compound	case	method	remark	result
bare amorphous HfO2	reaction Hf(MeCp)2Me(OMe) → Hf(MeCp)2(OMe)* + Me* (Hf(MeCp)2Me(OMe) = methoxo(methyl)bis(methylcyclopentadienyl)hafnium), 1.19 nm² cell	rev-vdW-DF2//r²SCAN+rVV10	not checked against measurements; one patch of a glass that a learned potential made	reaction energy to the adsorbed products, relative to the separated reactants -2.38 eV
clean TiN(100) surface	reaction Ru(tmm)(CO)3 → Ru(tmm)(CO)2* + CO* (Ru(tmm)(CO)3 = tricarbonyl(trimethylenemethane)ruthenium) at a full inhibitor layer of pentanenitrile (bound by BuCN → C5H8N* + ½ H2; 2.8 per nm²), A = 1.78 nm², P = 10 Pa	transition-state theory on r²SCAN+rVV10	not checked against measurements; from a constrained structure, not a true saddle; its electronic state is in doubt; with estimated vibrations	Arrhenius activation energy Ea with the adsorbed state as initial state, T = 250 °C 1.40 eV; log10(A / s⁻¹) for the reaction from the adsorbed state at 250 °C 13.1; base-10 logarithm of the unimolecular rate constant from the adsorbed state in s⁻¹ at 250 °C -0.4; base-10 logarithm of the per-site forward rate in s⁻¹ at 250 °C, assuming no reverse reaction -7.0
bare ruthenium(0001)	reaction Ru(tmm)(CO)3 → Ru(tmm)(CO)2* + CO* (Ru(tmm)(CO)3 = tricarbonyl(trimethylenemethane)ruthenium) at a full inhibitor layer of imidazole (bound by imidazole → C3H3N2* + ½ H2; 4.4 per nm²), less one molecule per cell,, simulation cell cross-section 1.57 nm²	optB88-vdW//r²SCAN+rVV10	not checked against measurements; the inhibitors move aside, over an unknown barrier	reaction energy to the adsorbed products, relative to the separated reactants -0.37 eV
amorphous SiO2 film surface with an areal OH density of 4.1/nm²	reaction O-H* + Ir(MeCp)(chd) → O-Ir(chd)* + MeCpH (Ir(MeCp)(chd) = (1,3-cyclohexadiene)(methylcyclopentadienyl)iridium), A = 1.45 nm², P = 10 Pa	transition-state theory on optB88-vdW//r²SCAN+rVV10	not checked against measurements; one patch of a glass that a learned potential made; the slab has a lower form	Ea for desorption of the gaseous product (Arrhenius, 250 °C) 1.29 eV; decadic logarithm of the rate constant for release of the gaseous product from the surface in s⁻¹ at 250 °C 6.3